elementary step *CH3CH2OH → *CH3CHOH + *H on Ir(111) in the presence of 1.9 adsorbed MeCp per nm², periodic surface cell of 1.61 square nanometres by rev-vdW-DF2 => transition-state C–H bond length for the bond being broken 1.54 Å, absolute value of the transition-state imaginary frequency, frozen slab 807 cm-1, Bader charge on the adsorbate in the transition state (net) 0.03 e, zero-point energy contribution to the forward activation barrier -0.16 eV